Computed values

Crystal, Space group, System, Method, Remark, Result
"Zr(NEtMe)4 adsorbed on Ru(0001), with a full layer of H in fcc hollows", -, molecularly adsorbed at 0.63 per nm², vdW-DF2, not checked against measurements, binding energy to the surface (negative if bound) -0.91 eV
CoAl, No. 221, "unsupported (110) film with a thickness of 1.2 nm, made, slab of 6 atomic layers, ordered Cl adlayer (8.9 atoms/nm²) on the top surface, 300 K, transport along [001], projected onto atomic spheres", GGA-PBEsol, the adsorbed atoms are so close that they probably repel and overlap, "layer-resolved ballistic conductance fraction (layer 6 from the top, mixed Al–Co plane) 29.7 %"